First-principles data

Calculations on Tc on Zn's site in wurtzite ZnO (P63mc) (charge +3, spin 1, about C3v symmetry) with PBEsol on HSE06 geometries yield a spin population summed over all O atoms of 0.52 electrons, a spin population summed over all Tc atoms of 1.38 electrons and a spin population summed over all Zn atoms of 0.10 electrons.
With HSE06 ΔSCF, we obtain for a Ga atom (bonded to 1 O at 1.89 Å and 3 N at 1.93 to 1.95 Å; bonded to the added O; 0.9 Å into the GaN from the interface at the Ga face (0001) of GaN) at a Ga dangling bond (backed by three N) with added OH (charge 0; 0.2 Å into the amorphous Al2SiO5 from the interface at the Ga face (0001) of GaN) in a stack of Al2SiO5 film on the GaN(0001) substrate (remark: atoms' shifts narrowly missed their lab check; one small model of the interface) a Ga 2p XPS chemical shift relative to the average binding energy inside defect-free GaN of 0.48 eV.
Calculations on CH3CH(CH3)OH adsorbed on Ir(111) precovered with 2.5 Me-amd per nm² (1.61 nm² cell, Me-amd: N,N'-dimethylacetamidinate) with rev-vdW-DF2 yield a longest C-C bond length in the adsorbate of 1.53 Å and an internal C-O bond length of the adsorbate of 1.44 Å.
Calculations on an O atom (bonded to 3 In and 1 Zn; 2.92 Å from the defect) at interstitial H (charge +1; as a hydroxyl; nearest metals In at 2.4 Å, In at 2.6 Å, Ga at 3.0 Å, In at 3.1 Å and In at 3.3 Å) in amorphous In-Ga-Zn oxide (In:Ga:Zn = 3:2:1) with r²SCAN (remark: not checked against measurements; a learned potential made the glass; without the cell's charged background, about 0.2 eV higher per unit of positive charge; with the core hole its sign may differ) yield an O 1s binding energy shift in the initial-state approximation, relative to the O mean in the pristine film of 0.29 eV and an initial-state contribution to the O 1s binding energy shift, referenced to the same atom with no defect present of 0.04 eV.
With r²SCAN, we obtain for a Zn atom (bonded to 4 O; 2.50 Å from the defect) at interstitial H (charge -1; as a hydroxyl; nearest metals Zn at 2.4 Å, Zn at 2.5 Å, In at 2.6 Å, Ga at 2.9 Å and Ga at 3.3 Å) in amorphous In-Ga-Zn-O (In:Ga:Zn = 2:3:1) (remark: not checked against measurements; a learned potential made the glass; metals trap two of the electrons, and in HSE06 such forms are almost never as stable as charge +1; includes a lasting rearrangement of the glass; without the cell's charged background, about 0.2 eV higher per unit of positive charge; with the core hole its sign may differ) a Zn 1s binding energy shift in the initial-state approximation, relative to the Zn mean in the pristine film of -0.03 eV and an initial-state contribution to the Zn 1s binding energy shift, referenced to the same atom with no defect present of -0.11 eV.
With RPBE//r²SCAN+rVV10, we obtain for the reaction Ga* + 3 F* + 2 SiI4(g) → GaFI2(g) + 2 SiFI3(g) at the added Ga atom (originally bonded to 6 F) on (01-12) GaF3 with one additional GaF3 unit (A = 2.01 nm² per surface cell) (remark: r2SCAN+rVV10 missed its lab check on which materials etch) an overall reaction energy per atom removed of -1.21 eV.
With HSE, we obtain for Zn on Al's site near the interface of amorphous Al2O3 on amorphous In3GaZn2O8 (1.3 Å into the amorphous Al2O3 from interface 1, at a site bonded to 4 O) (remark: one site in one model; shallow levels aren't counted; includes a wider rearrangement of the stack) a most stable defect charge state with the Fermi energy at the amorphous In3GaZn2O8 valence-band edge of 1 e and a charge state of lowest formation energy at the conduction band minimum of amorphous In3GaZn2O8 of -1 e.
Calculations on the reaction Cu(CH3)* → Cu* + CH3* on Al/Cu-terminated θ-CuAl2(101) with rev-vdW-DF2 (remark: this method missed its lab check) yield a reaction barrier measured from the adsorbed reactant of 0.03 eV.
With HSE06 on r²SCAN geometries, we obtain for an O atom (bonded to 4 In; 2.47 Å from the defect) at interstitial H (charge -1; as H on metal; nearest metals In at 1.7 Å, In at 2.2 Å, In at 2.6 Å, In at 2.8 Å and In at 2.9 Å) in In2O3 in the amorphous phase (remark: such values missed their lab check; a learned potential made the glass; usually not the lowest form at this charge) an electric quadrupole coupling constant C_Q of the O-17 nucleus of 1.25 MHz.
Calculations on the etch step (*Ge)3GeH + Br(g) → (*Ge)3Ge• + HBr(g) (Br• taking H) on (111) surface of germanium with every outermost atom terminated by a single hydrogen atom (1.25 nm² slab model) with HSE06-D3(BJ)//r²SCAN+rVV10 (remark: this method missed its lab check on barriers; no saddle was found; semilocal DFT tends to lower or remove radicals' barriers) yield an effective activation energy E_a,eff (largest rise from any state to any subsequent state, desorption included) of 0.31 eV.
With r²SCAN, we obtain for an O atom (bonded to 2 In and 1 Ga; 3.96 Å from the defect) at an O vacancy (charge 0; the missing O was bonded to 3 Ga; nearest metals Ga at 1.5 Å, Ga at 1.6 Å, Ga at 2.4 Å, In at 3.4 Å and Ga at 3.4 Å) in amorphous In-Ga mixed oxide with a molar In-to-Ga ratio of 1:1 (remark: such values missed their lab check; a learned potential made the glass) an electric quadrupole coupling constant C_Q of the O-17 nucleus of 4.00 MHz and an electric-field-gradient (EFG) asymmetry η of 0.36.
Calculations on the reaction N2H4 → NH2* + NH2* (dissociative adsorption) on clean Ni(111) (lateral cell area of 0.83 nm²) with RPBE//r²SCAN+rVV10 (remark: r2SCAN+rVV10 missed its lab check on barriers) yield an energy barrier measured from the adsorbed state of 0.51 eV, an E_TS − E(separated reactants) of 0.17 eV and a reverse activation energy of 1.83 eV.
Calculations on the reaction Zn-O + H2O → Zn-OH + H-O of one molecule with one Zn-O bond in ZnSnO3 glass (one representative scissile bond (1.99 Å), attacked Zn centre bound to 4 O, leaving-group O bound to 4 Zn at 90°, 109° and 113° to the scissile bond) with rev-vdW-DF2 on r²SCAN+rVV10 geometries (remark: barely checked against measurements; a learned potential made the glass; other bonds change too; probably about 0.2 eV too low, to judge by coupled cluster on molecules; the search is unsure in glasses with a metal; includes the molecule's move from another atom, where it may react more easily) yield an E_act with respect to the molecule's most favorable state next to the bond of 2.08 eV.
With HSE, we obtain for the Sn(Ga)–C(O) complex in monoclinic gallium sesquioxide (global-minimum configuration found for each charge state) (remark: not checked against measurements) a formation energy relative to the unstrained crystal at -1.5% hydrostatic volume strain, charge -1, Fermi energy at the valence band edge of 282 meV, a formation energy relative to the unstrained crystal at +1.5% hydrostatic volume strain, charge -1, Fermi energy at the valence band edge of -277 meV, a strain-induced shift in formation energy under -2% in-plane biaxial strain on (001), q = -1, E_F = E_VBM of 576 meV, a strain-induced shift in formation energy under +2% in-plane biaxial strain on (001), q = -1, E_F = E_VBM of -654 meV, a change in defect formation energy at -1% strain under uniaxial stress along [100], charge state -1, Fermi level at the VBM of 81 meV and a change in defect formation energy at +1% strain under uniaxial stress along [100], charge state -1, Fermi level at the VBM of -81 meV.
With r²SCAN+rVV10, we obtain for Ti(OiPr)4 adsorbed on amorphous Al2O3 with 7.2 F per nm² (non-dissociative adsorption, θ = 0.45 nm⁻²) (remark: one small patch, and a learned potential made the glass; the surface is metastable, as it has a lower form; a bond of the surface opens) an E_def(surface) of 3.49 eV, a distortion energy of the adsorbate, E_dist,ads of 1.73 eV, an interaction energy of adsorbate and substrate frozen in their adsorbed geometries of -8.19 eV and a ΔE_c,nl on adsorption (nonlocal dispersion term) of -0.96 eV.
With DD-PBE0 on HSE06 geometries, we obtain for Mg on Hf's site next to W on Hf's site in HfZrO4 (Pc) (polar orthorhombic phase, Hf and Zr in alternate (001) planes, charge -2, spin 1, about C1 symmetry, nucleus: Mg with 6 O at 2.07 to 2.30 Å, part of the defect, 3.57 Å from the atom with the most spin) (remark: the isotropic part lacks core polarization) an isotropic HFCC of magnesium-25 of -0.85 MHz and an axial component b of the ²⁵Mg hyperfine tensor (A_∥ = A_iso + 2b) of -0.13 MHz.
With TASK on r²SCAN+rVV10 geometries, we obtain for an orthorhombic (Pca2_1) Hf0.5Zr0.5O2(001) ferroelectric capacitor with Ti-terminated TiN(111) electrodes at zero bias (8 cation planes thick, ordered alloy, rock-salt TiN strained to fit the film, abrupt single-domain model, polarization counted from cubic fluorite, with Ta in place of all the outermost cations and 1/2 O added for each outermost cation at its top interface, polarized away from the top interface) (remark: not checked against measurements; the film became distorted at an interface; the reference film became distorted at an interface) a ΔΦ_Bn (top interface, vs. stoichiometric interface) of 0.43 eV.
With HSE, we obtain for N on O's site next to Y on Ti's site in anatase TiO2 (I41/amd) (charge -1, spin 1/2, about C2v symmetry, nucleus: Ti with 5 O at 1.92 to 1.99 Å and 1 N at 1.97 Å, 1.97 Å from the atom with the most spin, mean of 2 alike) (remark: this charge is never the stable one) an integrated p spin density inside the atomic PAW sphere of -0.002 electrons and a N_d↑ − N_d↓ in the atom's PAW sphere of -0.025 electrons.
Calculations on an added nitrogen atom in amorphous Ir45Ta55 (in one cell, at the highest saddle of the easiest endless path, with nearby atoms Ta 1.98, Ir 2.05, Ta 2.12, Ta 2.37 Å away, without zero-point energy) with RPBE on rescaled r²SCAN geometries (remark: not checked against measurements; for H in metallic glasses such barriers are mostly above the measured ones; a learned potential made the glass) yield an activation energy of permeability (per atom, from N2 gas) of 0.89 eV and a diffusion barrier of 3.21 eV.
Calculations on the gas-phase dissociation RhCp(CO)(thf) → RhCp(CO) + THF (thf: tetrahydrofuran) with B2GP-PLYP-D3(BJ)//ωB97X-D3(BJ) (remark: not checked against measurements; a ground state's spin is unsure) yield a dissociation energy at 0 K of 1.10 eV.
With HSE06 on r²SCAN geometries, we obtain for an O atom (bonded to 3 Ga and 1 Zn; to 2 Ga and 1 Zn without the defect; 2.92 Å from the defect) at an O vacancy (charge +2; the missing O was bonded to 3 Ga; nearest metals Ga at 2.4 Å, Ga at 2.8 Å, Ga at 2.9 Å, Ga at 3.2 Å and Ga at 3.3 Å) in amorphous In-Ga-Zn-O (In:Ga:Zn = 1:4:1) (remark: such values missed their lab check; a learned potential made the glass; includes a lasting rearrangement of the glass; the sign means little, as η is near 1) an electric quadrupole coupling constant C_Q of the O-17 nucleus of -2.68 MHz.
With RPBE ΔSCF on r²SCAN+rVV10 geometries, we obtain for a Br atom (in Br4Ti; bonded to Ti, and to Mo of the surface; one of 2 alike) of reacted TiBr4 (split into Br2Ti (on Mo) and 2 × Br (on Mo)) on clean Mo(110) (0.89 nm⁻² coverage) (remark: not checked against measurements; other products may be lower) a Br 3d5/2 binding energy shift relative to Br bonded to Ti in gas-phase TiBr4 (work function of the adsorbate-free surface added) of -2.12 eV.
With HSE06 ΔSCF on r²SCAN+rVV10 geometries, we obtain for a C atom (in a molecule with no bond to the surface; bonded to H, 2 C and Ru; one of 5 alike) of intact adsorbed (2,4-dimethylpentadienyl)(ethylcyclopentadienyl)ruthenium on β-Si3N4(0001) with 6.0 NH2 and 6.0 NH per nm² (coverage 0.67 per nm²) (remark: not checked against measurements) a core-level C 1s binding-energy shift (relative to C bonded to H, 2 C and Ru in gaseous Ru(EtCp)(dmpd), a mean over 5 such atoms) of -0.55 eV.
With rev-vdW-DF2, we obtain for a bilayer of α-In2Se3-type In2S3 (fourfold side down) on α-In2Se3-type In2S3 (fourfold side up) sliding from AcBbA BcCaB to AcBbA CaAbC stacking (at +2% biaxial strain, sites lettered from the bottom, anions in capitals) (remark: the same calculation in r2SCAN+rVV10 missed its lab check; a layer's own planes slip at some shifts, so it may keep its form only by symmetry) a shear domain wall width (Frenkel-Kontorova model) of 3.13 nm.